Calculated properties

compound & space group & case & experiment & theory & remark & result \\
\hline
Tl2SbBi & P4/mmm, tetragonal & -2% uniaxial strain along [001] & - & DFT-PBEsol & - & lattice constant a 4.767 Å; lattice parameter c 5.075 Å; density 10.65 g/cc; avg. NN distance r_NN 3.371 Å; shortest Tl–neighbor distance in the first coordination shell 3.371 Å; distance from Tl to its farthest first-shell neighbor 3.481 Å \\
ferroelectric orthorhombic HfO2 & - & -2% biaxial strain in the (001) plane & - & DFT-PBEsol & - & average in-plane stress (tensile positive) -10.61 GPa \\
δ-TiH2 & Fm-3m & +2.4% uniaxial strain along [111] & - & DFT-PBEsol & - & lowest q = 0 optical phonon frequency ν_opt (minus sign if imaginary) 1099 cm⁻¹ \\
Al3Co & P4_2/mnm, tetragonal & - & Al3Co (phase not stated): formation enthalpy = -36.4 kcal/mol (298 K) & SevenNet-l3i5 (machine-learned potential) & - & ΔE_f -0.41 eV/atom \\
ordered TiS1.75Se0.25 & Pm, monoclinic & on the lattice of Sn4S7Se & - & DFT-PBE & - & calculated E_gap 0.50 eV \\
Al4B2N3Sb3 & P3m1, trigonal & - & - & rev-vdW-DF2 & - & ΔE_f -0.26 eV/atom \\
MoReO6 & P4/mmm, tetragonal & +1% biaxial strain in the (001) plane & - & DFT-PBEsol & - & lattice constant a 3.814 Å; lattice parameter c 7.550 Å; density 5.718 g/cc; avg. NN distance r_NN 1.890 Å; shortest Mo–neighbor distance in the first coordination shell 1.907 Å; distance from Mo to its farthest first-shell neighbor 1.913 Å \\
TiZrCa2O6 & P4/mmm, tetragonal & - & - & PBEsol+U & doubtful & directionally averaged hole effective mass (harmonic mean) 1.443 m_0 \\
ZrSrN2 & R-3m, rhombohedral & -2.4% biaxial strain in the (0001) plane & - & PET-MAD-S 1.6 (machine-learned potential) & without LO-TO splitting & ω_max(Γ) 627 cm⁻¹ \\
YIn3N4 & R-3m & - & - & DFT-PBEsol & - & calculated minimum direct band gap 0.445 eV \\
HgCd2SeTe2 & I-4m2 & on the lattice of HgZn2SeTe2 & - & DFT-r2SCAN & - & calculated minimum direct band gap 0.630 eV \\
Ni2Co4MoTa & Amm2, orthorhombic & - & - & PET-OMat-S (machine-learned potential) & without LO-TO splitting & ω_max(Γ) 282 cm⁻¹ \\
SrBaSb4O12 & P2/m, monoclinic & -2.25% biaxial strain in the (001) plane & - & DFT-PBE & - & cell volume per atom 15.4 Å³ per atom \\
rhombohedral perovskite NbKO3 & - & started as R3m & - & r2SCAN+D3(BJ)-ATM & - & calculated E_gap 2.69 eV \\
ordered Ti0.5Zr0.5N & P-6m2, hexagonal & on the lattice of HfZrN2 & - & DFT-PBEsol & - & electronic DOS in a window of about ±0.2 eV centered on the Fermi energy 0.687 states/eV per atom; avg. Fermi velocity v_F 2.622 10⁵ m/s; spin polarization near the Fermi level 23.66 %; maximum site-projected spin moment 0.327 μ_B \\
Ga2ScYO6 & P2_1/c, monoclinic & -3% biaxial strain in the (001) plane & - & GLLB-SC & - & directionally averaged hole effective mass (harmonic mean) 1.550 m_0 \\